* C2H4 adsorbed on chlorinated rutile TiO2(110), with 2.6 terminal Cl and 2.6 bridging Cl per nm², coverage 0.87 per nm², intact: rev-vdW-DF2//r2SCAN+rVV10 (remark: not checked against measurements; depends on the slab's thickness) adsorption energy (negative if bound) -0.43 eV
* hydroxylated wurtzite ZnO(0001), with 5.6 bridging OH per nm², (dimethylamino)trimethylsilane adsorbed, 1.08 nm² cell, gas at 10 Pa: transition-state theory on HSE06-D3(BJ)//r2SCAN+rVV10 (remark: not checked against measurements; includes a rearrangement of the surface; the polar slab has an unscreened field) log10 of the equilibrium fractional coverage by the intact molecule, ignoring reactions (250 °C) -6.8
* gaseous YCl3(NH3)⁻, doublet, anion of: amminetrichloroyttrium: ωB97X-D3(BJ) zero-point energy 1.103 eV, lowest harmonic wavenumber 46 cm-1, highest harmonic wavenumber 3637 cm-1
* reaction SiHCl(g) + e⁻ → SiH⁻(g) + Cl(g): r2SCAN-D4//ωB97X-D3(BJ) (remark: not checked against measurements) thermochemical threshold energy at 0 K 2.94 eV